Computed values

We ran r²SCAN+rVV10 on antipolar orthorhombic (Pbca) Hf0.5Zr0.5O2 with Y on 12.5% of the cation sites and Mo on 6.25% of the cation sites (stress-free, one quasi-random Hf13Zr13Y4Mo2O64 cell) and found that its CN_eff(Mo) is 5.8, its average first-shell bond length of Mo is 1.940 angstrom, its CN_eff(O) is 3.3 and its average first-shell bond length of O is 2.126 angstrom.